{"compound": "Ni5Cu", "space_group": "P4/mmm", "system": "(110) surface, 5.2 Å film", "method": "HSE", "electron work function [eV]": 4.21}
{"compound": "In4Cu2Au", "system": "film, in (100) orientation,, ~11 Å thick, indexed on the ordered crystal's axes, outermost In replaced by Ag", "method": "vdW-DF2", "electron work function [eV]": 4.52}
{"compound": "Nb2HfGe", "system": "film, in (001) orientation,, ~8 Å thick, indexed on the ordered crystal's axes, outermost Nb replaced by Ta", "method": "HSE", "electron work function [eV]": 4.42}
{"compound": "MgCa4", "space_group": "P-42_1c, no. 114", "system": "(001) slab, 15.4 Å thick film", "method": "HSE", "electron work function [eV]": 2.80}
{"compound": "Sn2AgAuCo", "space_group": "P3m1, no. 156", "system": "(11-20) slab, 6.5 Å thick film", "method": "HSE03", "remark": "doubtful: the cells may differ in a second way, such as a distortion that only some of them made, so their differences needn't come from the stated change", "electron work function [eV]": 4.38}
{"compound": "CoPTe", "space_group": "P2_1/c, no. 14", "system": "(001) slab, 11.5 Å thick film", "method": "OFR2", "electron work function [eV]": 4.66}
{"compound": "In4AuNi2", "space_group": "R-3m, no. 166", "system": "(10-11) slab, 7.2 Å thick film", "method": "r²SCAN", "electron work function [eV]": 4.11}
{"compound": "Ga2CuPd3", "space_group": "P4/mmm, no. 123", "system": "(110) slab, 4.4 Å thick film", "method": "r2SCAN+SOC", "remark": "doubtful", "electron work function [eV]": 4.72}
{"compound": "BaCoO3", "space_group": "Cmcm", "system": "(100) surface, 8.5 Å film", "method": "r²SCAN", "electron work function [eV]": 4.78}
{"compound": "SrRuSi3", "space_group": "I4mm", "system": "(100) surface, 4.2 Å film", "method": "HSEsol", "electron work function [eV]": 3.77}
{"compound": "Y3RhGa3Sn2", "space_group": "P-62m", "system": "(10-10) surface, 18.6 Å film", "method": "LDA", "electron work function [eV]": 3.35}
{"compound": "Ga2ZrSc2", "system": "film, in (101) orientation,, ~12 Å thick, indexed on the ordered crystal's axes, outermost Ga replaced by Sn", "method": "GGA-PBEsol", "electron work function [eV]": 3.54}
{"compound": "cubic Zr2C", "system": "(001) slab, 9.3 Å thick film", "method": "LDA", "electron work function [eV]": 3.25}
{"compound": "ZnCo2Sc2", "space_group": "Immm, no. 71", "system": "(100) slab, 11.8 Å thick film", "method": "r2SCAN+rVV10", "electron work function [eV]": 3.90}
{"compound": "RhIrW", "space_group": "P2_1/m, no. 11", "system": "(010) slab, 6.5 Å thick film", "method": "HSE", "electron work function [eV]": 4.98}
{"compound": "OsK2CsO4", "space_group": "I-4m2, no. 119", "system": "(100) slab, 16.0 Å thick film", "method": "GGA-PBEsol", "electron work function [eV]": 3.13}
{"compound": "HfY4N5", "space_group": "I4/m, no. 87", "system": "(110) slab, 5.3 Å thick film", "method": "LDA", "remark": "doubtful", "electron work function [eV]": 1.46}
{"compound": "PtY2Si", "space_group": "P2_1/m, no. 11", "system": "(001) slab, 21.9 Å thick film", "method": "r2SCAN+SOC", "electron work function [eV]": 2.32}
{"compound": "In5AuPd6", "space_group": "Immm, no. 71", "system": "(001) slab, 6.8 Å thick film", "method": "GGA-PBEsol", "electron work function [eV]": 4.54}
{"compound": "Al3Pt", "space_group": "Pnma, no. 62", "system": "(100) slab, 13.7 Å thick film", "method": "GGA-PBEsol", "electron work function [eV]": 4.37}
{"compound": "GeSi3C3Sn", "space_group": "Amm2", "system": "(010) surface, 6.9 Å film", "method": "GGA-PBEsol", "electron work function [eV]": 4.78}
{"compound": "RhAuCuZn", "space_group": "F-43m", "system": "(110) surface, 8.5 Å film", "method": "HSE", "remark": "doubtful", "electron work function [eV]": 4.73}
{"compound": "Bi2NiO6", "space_group": "P4_2/mnm, no. 136", "system": "(001) slab, 9.8 Å thick film", "method": "SOGGA", "electron work function [eV]": 5.17}
{"compound": "MoV", "system": "film, in (001) orientation,, t_film ≈ 12 Å, surface ∥ parent {100}_cubic, outermost Mo → Re", "method": "SOGGA", "electron work function [eV]": 4.30}
{"compound": "Ni2V3", "space_group": "I4/mmm, no. 139", "system": "(001) slab, 9.5 Å thick film", "method": "vdW-DF", "electron work function [eV]": 4.61}
{"compound": "Co3Mn3Si2", "space_group": "R3m, no. 160", "system": "(11-20) slab, 5.9 Å thick film", "method": "HSE03", "electron work function [eV]": 4.27}
{"compound": "Ag3Pt", "system": "film, in (010) orientation,, t_film ≈ 8 Å, surface ∥ parent {110}_cubic, outermost Ag → Cu", "method": "GGA-PBEsol", "electron work function [eV]": 4.80}
{"compound": "Sr3NiAu", "space_group": "C2/m", "system": "(110) surface, 12.0 Å film", "method": "r²SCAN", "electron work function [eV]": 2.60}
{"compound": "CrW5", "space_group": "C2/m, no. 12", "system": "(110) slab, 8.9 Å thick film", "method": "GGA-PBEsol", "electron work function [eV]": 4.08}
{"compound": "Ga5NiPdSr", "space_group": "Imm2, no. 44", "system": "(010) slab, 7.1 Å thick film", "method": "HSE", "electron work function [eV]": 3.79}
{"compound": "ZnRhRuTi", "system": "film, in (110) orientation,, around 9 angstroms thick, outermost rhodium swapped out for iridium", "method": "HSE", "electron work function [eV]": 4.67}
{"compound": "La2Mg", "space_group": "Cmcm, no. 63", "system": "(100) slab, 5.7 Å thick film", "method": "GGA-PBEsol", "electron work function [eV]": 3.03}